DFT results

Zr₂N (P4₂/mnm, tetragonal); LAK; density of states within about 0.2 eV of the Fermi level 0.423 states/eV per atom
TaCr2 (Fd-3m); GAM; density of states within about 0.2 eV of the Fermi level 0.979 states/eV per atom
BaAg5 (F-43m); DFT (PBEsol); density of states within about 0.2 eV of the Fermi level 0.602 states/eV per atom; shear modulus (Hill average) 19.15 GPa; Young's modulus (Hill average) 52.72 GPa; elastic constant C11 94.32 GPa; elastic constant C12 59.33 GPa; elastic constant C44 20.35 GPa
Ta₂ZrC₃ (Immm, orthorhombic); rSCAN; density of states within about 0.2 eV of the Fermi level 0.276 states/eV per atom